Computed values

## Bi2OSe2 (Cmc21)
r2SCAN+rVV10 results
cell volume per atom: 24.5 Å^3/atom

## CsLuCdTe3 (Cmcm), electrons
HSE06 + SOC results
Seebeck coefficient at 600 K and a carrier concentration of 1e+18 cm⁻³: -556 μV/K
Seebeck coefficient at 600 K and a carrier concentration of 1e+19 cm⁻³: -359 μV/K
Seebeck coefficient at 600 K and a carrier concentration of 1e+20 cm⁻³: -172 μV/K
Seebeck coefficient at 600 K and a carrier concentration of 1e+21 cm⁻³: -50 μV/K

## TaCrYO$_6$ (No. 163)
r2SCAN+U results
remark: has imaginary modes
min. phonon freq. (imag. as negative): -308 cm^-1
phonon cut-off frequency ν$_{max}$: 760 cm^-1

## InBiBa$_2$O$_6$ (No. 225), mobile electrons
HSE06 + SOC results
Seebeck coefficient at 900 K and a carrier concentration of 1e+18 cm⁻³: -371 μV/K
Seebeck coefficient at 900 K and a carrier concentration of 1e+19 cm⁻³: -207 μV/K
Seebeck coefficient at 900 K and a carrier concentration of 1e+20 cm⁻³: -71 μV/K

## NiMgLa$_2$O$_6$ (No. 148), evaluated at temperature T = 600 K
r2SCAN+U results
size of cubic forces relative to harmonic forces in per cent for classical thermal motion: 19
four-phonon scattering as a percentage of all scattering of heat-carrying phonons: 23
percent of lattice heat conduction due to interband phonon tunneling: 32

## HgP$_2$ (No. 33)
r²SCAN results
phonon contribution to the Helmholtz free energy (T = 50 K): 40 meV atom⁻¹
phonon contribution to the Helmholtz free energy (T = 100 K): 35 meV atom⁻¹
phonon contribution to the Helmholtz free energy (T = 200 K): 14 meV atom⁻¹
phonon contribution to the Helmholtz free energy (T = 298 K): -15 meV atom⁻¹
phonon contribution to the Helmholtz free energy (T = 600 K): -147 meV atom⁻¹
phonon contribution to the Helmholtz free energy (T = 1000 K): -380 meV atom⁻¹

## PdTb₂BaO₅ (P4/mbm, no. 127)
r²SCAN results
slope of ω(P) for the highest-energy phonon: 5.9 cm-1/GPa
mode Grüneisen parameter of the highest-frequency phonon: 1.22
minimum mode Grüneisen parameter for frequencies at or above 50 cm-1: 0.72
K$_0$: 148 GPa

## CuBO$_2$ (No. 122), evaluated at temperature T = 300 K
r²SCAN results
heat-carrier mean free path (median): 4.2 nm
median velocity of the phonons responsible for heat conduction: 3.3 km s⁻¹
τ$_{median}$ of heat-conducting phonons: 1.6 ps

## CsCl-type TlLa (No. 221)
r²SCAN results
plasma frequency: 3.5 eV
rms Fermi velocity: 0.46 ×10⁶ m/s
ħω_ln: 5.5 meV
coupling-weighted RMS phonon energy: 7.7 meV
Eliashberg function moment 2∫ω α²F(ω) dω: 24 meV²
phonon energy at which the cumulative electron-phonon coupling λ(ω) reaches half its total: 6.0 meV

## VAgO$_3$ (No. 148), evaluated at temperature T = 300 K
r²SCAN results
a-axis lattice thermal conductivity: 2.7 W m-1 K-1
phonon thermal conductivity along b: 2.7 W m-1 K-1
lattice thermal conductivity κ$_l$ in the c direction: 1.6 W m-1 K-1

## HgAg$_2$SiTe$_4$ (No. 121)
r2SCAN + SOC results
remark: The undoped crystal's own electrons and holes change the coefficient by 10 μV/K or more up to 10¹⁸ per cm³ at 300 K, up to 10¹⁹ at 600 K and up to 10²⁰ at 900 K, and the second set's often at heavier doping and lower temperature too. Those values, of which some even have their sign reversed, hang on the gap, and on giving electrons and holes the same relaxation time. r2SCAN usually makes a gap too narrow. HSE06 gives these bands a gap of 0.48 eV
intrinsic Seebeck coefficient along the a axis at 300 K: -149 μV/K
intrinsic Seebeck coefficient along the a axis at 600 K: -155 μV/K
intrinsic Seebeck coefficient along the a axis at 900 K: -147 μV/K
intrinsic c-axis thermopower at 300 K: -118 μV/K
intrinsic c-axis thermopower at 600 K: -68 μV/K
intrinsic c-axis thermopower at 900 K: -31 μV/K

## In$_2$Te$_3$ (No. 44), evaluated at temperature T = 300 K
r2SCAN+rVV10 results
heat-carrier mean free path (median): 18 nm
median velocity of the phonons responsible for heat conduction: 1.3 km s⁻¹
τ$_{median}$ of heat-conducting phonons: 15 ps

## NbP (I41md)
r²SCAN results
direction-averaged coefficient of linear thermal expansion (CLTE) at 300 K: 5.5 ppm/°C
average linear CTE (300–1000 K): 6.2 ppm/°C
direction-averaged linear thermal expansivity at 300 K from a full quasi-harmonic calculation: 5.6 ppm/°C
thermodynamic Gruneisen parameter (300 K): 1.41
(∂P/∂T)_V at 300 K: 3.1 MPa/K
relative volume increase due to zero-point motion: 0.40 % of volume

## ZnCN$_2$ (No. 122)
r²SCAN results
remark: without LO-TO splitting
highest phonon wavenumber at q = 0 (without LO–TO splitting): 2108 cm^-1

## Sr2H3I (P-3m1)
r²SCAN results
ε$_{inf}$: 4.18
ionic dielectric constant: 7.03
refraction index: 2.04
Δn: 0.039
R (below E$_g$): 0.118
electronic polarizability: 14.6 Å³ per formula unit

## PbBaSi$_2$O$_6$ (No. 63), p-type carriers
r2SCAN + SOC results
Seebeck coefficient at 900 K and a carrier concentration of 1e+18 cm⁻³: 828 μV/K
Seebeck coefficient at 900 K and a carrier concentration of 1e+19 cm⁻³: 630 μV/K
Seebeck coefficient at 900 K and a carrier concentration of 1e+20 cm⁻³: 431 μV/K
Seebeck coefficient at 900 K and a carrier concentration of 1e+21 cm⁻³: 233 μV/K